DFT results

4H-SiC [P6_3mc], carbon-site lanthanum, 4H structure, La displaced from the hexagonal carbon site on relaxation, defect charge -1 | GGA-PBEsol (remark: from a small supercell, whose images affect the defect strongly) | interatomic distance between La and the 3rd through 4th nearest of the carbon atoms neighboring it or its unrelaxed position 2.73 angstrom | stretching constant k(La–C) for the 3rd–4th nearest C among atoms neighboring La or its starting site 1.1 eV/Å² | distance r(La–Si) to the 4th nearest Si (counting atoms neighbouring La or its site before relaxation) 2.74 angstrom | La–Si bond-stretching force constant (4th closest Si atom among the neighbours of La and of its original site) 9.2 eV/Å²